DFT results

SnFeLaCaO6 (space group Pc) by r2SCAN meta-GGA → largest {hkl} Wulff area fraction 25 %
ZnTi3N (space group Cmcm), F interstitial by r2SCAN meta-GGA → Eb of one added F atom 2.88 eV, change in cell volume induced by one extra fluorine atom 7.3 Å3, change in the cell's net magnetic moment due to a single fluorine interstitial 0.00 μB
In2GeTe (space group I-42d) by HSEsol → ΔEf -0.2 eV/atom
Co8MnHf3 (space group R3m) by r2SCAN meta-GGA → ρ 11.10 g/cm^3, E_hull (compound itself excluded from the hull) 12 meV per atom, cohesive energy 5.28 eV/atom, DOS(EF) 0.87 per eV per atom
NiMoP (space group P-62m) by r2SCAN meta-GGA → elongation of the equilibrium morphology 1.03, flatness of the minimum-surface-energy crystal shape 1, weighted surface energy γ̄ (Wulff shape) 1.94 J m-2, formation energy of a 5 nm nanoparticle -0.392 eV/atom, sphericity Ψ of the equilibrium particle shape 0.94
PtK2Te2 (space group Immm), (011) surface plane by band alignment in G0W0 (on r2SCAN's bands) → IP (G0W0) 4.42 eV, EA (G0W0, most stable surface) 2.52 eV
RhNi2Hf (space group P4/mmm) by r2SCAN meta-GGA → ΔEf -0.6 eV/atom
Fe7Ni (space group Im-3m), (310) surface by r2SCAN meta-GGA → γ_surf 2.6 J m-2
YGe64 (space group P-43m), interstitial Al by r2SCAN meta-GGA → change in the cell's net magnetic moment due to a single aluminum interstitial 0.00 μB
ordered MgSnAs0.5P1.5 (space group C2), (101) surface plane by r2SCAN+rVV10 → γ_surf 0.9 J m-2
Ga7Pd3 (space group Im-3m) by r2SCAN meta-GGA → ρ 7.92 g/cm^3, E_hull (compound itself excluded from the hull) -14 meV per atom, cohesive energy 3.64 eV/atom, DOS(EF) 0.20 per eV per atom
BaPd2Ga3 (space group P6/mmm), (10-10) surface by r2SCAN meta-GGA → r²SCAN adsorption energy of C 3.51 eV, CH3 adsorption energy using the regularized-restored SCAN (r²SCAN) functional 0.62 eV, r²SCAN adsorption energy difference ΔE_C − ΔE_CH3 2.89 eV
ScY2N3 (space group P-3m1), (10-12) surface plane by r2SCAN meta-GGA → γ_surf 1.1 J m-2
HfAu3Te4 (space group P-43m) by r2SCAN meta-GGA → V/N 30 Å³ per atom
FeCaP2O7 (space group P-1) by r2SCAN+U → ΔEf -2.7 eV/atom
CuAg4Br5 (space group R3m) by HSE06 hybrid DFT → theoretical bandgap energy 2.0 eV
ZrRuSi (space group P-62m) by r2SCAN meta-GGA → magnetization M 0.0 μ_B/atom
Fe5B6 (space group Cmmm) by r2SCAN meta-GGA → V/N 8 Å³ per atom
AlNi3O6 (space group P-3m1) by a learned potential, on slabs that it relaxed and DFT didn't → area-weighted surface energy of the Wulff shape (MLIP-relaxed slabs, no DFT relaxation) 1.081 J m-2, Wulff area fraction of the main facet family from slabs relaxed with a machine-learning potential but not with DFT 38 %, flatness of the Wulff polyhedron based on surface slabs relaxed only with a machine-learned force field 1.32, equilibrium crystal shape (ECS) elongation from MLFF-relaxed slabs without DFT relaxation 1, sphericity Ψ of the Wulff construction from slabs optimized with a machine-learned interatomic potential and not with DFT 0.88
Zn5Ir3 (space group Cmmm) by r2SCAN meta-GGA → elongation of the equilibrium morphology 1.01, flatness of the minimum-surface-energy crystal shape 1.11, largest {hkl} Wulff area fraction 64 %, weighted surface energy γ̄ (Wulff shape) 1.59 J m-2, formation energy of a 5 nm nanoparticle -0.057 eV/atom, sphericity Ψ of the equilibrium particle shape 0.93
BiAl7V24O72 (space group P-1) by r2SCAN meta-GGA → ρ 2.98 g/cm^3, E_hull (compound itself excluded from the hull) 11 meV per atom, cohesive energy 5.91 eV/atom
L21 InCu2La, (110) surface plane by r2SCAN meta-GGA → γ_surf 1.0 J m-2
Pd5TiSi (space group P4/mmm) by DFT (PBEsol) → weighted surface energy γ̄ (Wulff shape) 1.863 J m-2, flatness of the minimum-surface-energy crystal shape 1.04, elongation of the equilibrium morphology 1, sphericity Ψ of the equilibrium particle shape 0.94, formation energy of a 5 nm nanoparticle -0.508 eV/atom
K2N2O5 (space group P1) by r2SCAN meta-GGA → V/N 17 Å³ per atom